Computed values

* Ti3WAl2C2 (P3m1), substitutional Ag on the Ti site (site 2 of 3), substitution level 1/12: HSE06 substitution energy E_sub 4.39 eV
* copper germanium sulfide (Imm2), substitutional B on the Ge site, substitution level 1/5: LDA (remark: doubtful: it includes the strain energy of another functional's geometry) substitution energy E_sub -0.20 eV
* Rh3Cu (I4/mmm), substitutional Ni on the Cu site, substitution level 1/8: HSE06 substitution energy E_sub 0.32 eV
* Mg6Rh2Pt (P-3m1), substitutional Ni on the Rh site, substitution level 1/8: MACE-MPA-0 (machine-learned potential) substitution energy E_sub 1.02 eV